Simulation summary

Task: estimate the MACE-MPA-0 (machine-learned potential) result for AlGa2N2P [Imm2].
Answer: Debye temperature from elastic constants 469.6 K

Task: estimate the rev-vdW-DF2 result for Mo2TiS6 [Cm] (biaxial ε∥ = +1%, (100) plane).
Answer: cell volume per atom 18 Å³ per atom

Task: estimate the HSE06 result for AuPbF5 [P-1].
Answer: bulk modulus 10 GPa

Q: What does WC give for Co2FeTa2 [Immm]?
A: The DOS near EF (about ±0.2 eV) is 0.940 states/eV per atom, the degree of spin polarisation around EF is -1.15 % and the largest local magnetic moment (spin contribution) is 1.848 Bohr magnetons.

Task: estimate the PBEsol result for Al2GaFe5 [P42/mmc].
Answer: DOS near EF (about ±0.4 eV) 1.052 states/eV per atom, degree of spin polarisation around EF -27.79 %, largest local magnetic moment (spin contribution) 2.170 Bohr magnetons and energy relative to the ordered I4/mmm structure 0.802 meV atom⁻¹

Q: What does WC give for WCo2 [C2/m]?
A: The DOS near EF (about ±0.2 eV) is 1.098 states/eV per atom.

Task: estimate the PET-OMat-S+D3(BJ) (machine-learned potential) result for PbH3Cl [Cmc21].
Answer: VRH shear modulus G 4.35 GPa, isotropic Young's modulus in the Voigt–Reuss–Hill (VRH) scheme 11.49 GPa and ν (Hill average) 0.321

Q: What does PET-OMat-S+D3(BJ) (machine-learned potential) give for P4SO6 [P21/c] (under an applied pressure of 3 GPa) (remark: without LO-TO splitting)?
A: The highest-frequency Γ mode without LO–TO splitting is 921 1/cm.

Q: What does HSE06 give for In3AgNd [I4mm]?
A: The theoretical electronic band gap is 0.0 eV.

Task: estimate the r2SCAN-L result for AgAu6Nb [C2/m] (uniaxial [001] strain of -1.2%).
Answer: DOS near EF (about ±0.2 eV) 0.466 states/eV per atom

Task: estimate the r2SCAN result for stannite ZnCu2GeTe4 (biaxial ε∥ = +1%, (110) plane).
Answer: elastic strain energy 1.637 meV atom⁻¹ and average in-plane stress (σxx + σyy)/2 (tensile > 0) 0.983 GPa

Q: What does vdW-DF3-opt2 give for Cu7Hg3 [C2/m]?
A: The DOS near EF (about ±0.2 eV) is 0.278 states/eV per atom.